First-principles data

4H-CSi, interstitial Ni ($\mathrm{Ni_{i}}$), polytype 4H, charge state 0; r²SCAN; shortest Ni–C distance around Ni (×3): 1.98 Å; k$_{stretch}$(Ni–C) for the 3 nearest C atoms: 9.8 eV/Å²; Ni–C distance (4th nearest C atom): 2.00 Å; k$_{stretch}$(Ni–C) for the 4th nearest C: 9.1 eV/Å²; shortest Ni–Si distance around Ni (×3): 2.25 Å; k$_{stretch}$(Ni–Si) for the 3 nearest Si atoms: 4.9 eV/Å²